Computed values

Formula, System, Theory, Remark, Depth of the projectile (at 0.8 fs) [Å], Depth of the projectile (at 5 fs) [Å], Depth of the projectile (at 9.2 fs) [Å], Depth of the projectile (at 13.5 fs) [Å], Depth of the projectile (at 14.4 fs) [Å], Depth of the projectile (at 19.3 fs) [Å]
AlN(0001) fully capped at the top Al atoms by NH2 (three in four) and NH3 (one in four), "one impact of a neutral 50 eV Ar atom, incident along the normal, on a line that passes 0.88 Å from H 0.5 Å above the top and 0.77 Å from H 0.3 Å above the top, slab at 0 K, depths below the host's highest atom, negative above it", r²SCAN molecular dynamics, "one trajectory, not a mean", -3.35, -2.70, -2.05, -1.44, -1.33, -0.82